[SCAN+rVV10] WNiAl2 (Fm-3m), Mn substituting for Ni, 25% Mn (remark: doubtful): net spin moment of the cell = 3.938 μB
[PBEsol] SbFeO2F2 (C2/c), titanium on the antimony site, substitution level 1/6 (remark: doubtful): net spin moment of the cell = 0.017 μB, largest spin moment on one atom = 3.818 μB
[r2SCAN] Mg3MnN3 (P-3), neutral missing nitrogen atom, cell size N_atoms = 42: net spin moment of the cell = 1 μB, largest spin moment on one atom = 3.224 μB
[PBEsol] CrAs2 (chromium diarsenide) (Pnn2), neutral missing arsenic atom, cell size N_atoms = 36 (remark: doubtful: the moment doesn't fit the electron count, so bands are partly filled on this k-mesh): net spin moment of the cell = 0.852 μB, largest spin moment on one atom = 2.331 μB